Formula, Symmetry, Case, Theory, Softest optical mode frequency at q = 0 (negative if unstable) [1/cm]
MoAl2B2, Imm2, -, PET-OMat-S (machine-learned potential), 163.3
ordered Sn0.25Ge0.375Si0.375, P3m1, under 2 GPa, LDA, 39.46